DFT results

* Sc2TiFe2Ge3 [Cmcm]: DFT-PBE total magnetic moment per atom 0.00 μB per atom